First-principles data

Calculations on GeAsSe in Pnna (+0.75% biaxial strain in the (001) plane) with r2SCAN+D3(BJ) yield a theoretical lowest direct bandgap of 1.879 eV. Calculations on Mg₃Zn₃P₄ in P4̄3m with DFT (r2SCAN) yield a theoretical lowest direct bandgap of 1.167 eV.